DFT results

With r2SCAN+rVV10, we obtain for Ia-3 Mg3P2(100) on I-42m Cu2CdSiTe4(001) a separation work of 0.690 J/m2, a closest atomic contact across the interface of 2.21 Å and an interfacial dipole of -1.00 eV. With r2SCAN+rVV10, we obtain for Im-3m Nb(110)/R-3m PtCoO2(01-12) a separation work of 4.01 J/m2, a closest atomic contact across the interface of 1.99 Å and a contact potential difference of -0.398 eV.